First-principles data

## LaPt2ZnSi2 (P-3m1)
r2SCAN+SOC results
average volume per atom: 18.1 Å³ per atom

## cubic Pb$_4$Mn (Im$\bar{3}$m)
r2SCAN results
remark: without LO-TO splitting
highest-frequency Γ mode without LO–TO splitting: 174 cm^-1

## trigonal Pt$_2$SnS$_4$Se$_2$ (P3m1), +1.5% uniaxial strain along [1-100]
MVS results
computed E$_{gap}$: 0.97 eV

## rhombohedral Zr$_2$FeLiO$_6$ (R3)
PBEsol+SOC results
magnetization M: 0.50 μB/atom